Computed values

compound, space group, case, method, remark, isotropic ²⁹Si hyperfine coupling a [MHz], axial ²⁹Si hyperfine coupling b (A∥ = a + 2b) [MHz]
4H-CSi, "P6₃mc, #186", "complex of a substitutional vanadium impurity at the silicon site and a substitutional fluorine impurity at the carbon site, 4H polytype, charge +1, spin 3/2, on the hexagonal site of C and the quasi-cubic site of Si, about C1 symmetry, nucleus: Si with 4 C at 1.85 to 1.89 Å, 3.08 Å from the atom with the most spin", HSE06 hybrid DFT, this charge is never the stable one; a state with opposed spins is lower; the ground state is unsure; the isotropic part lacks core polarization, -19.9, -0.71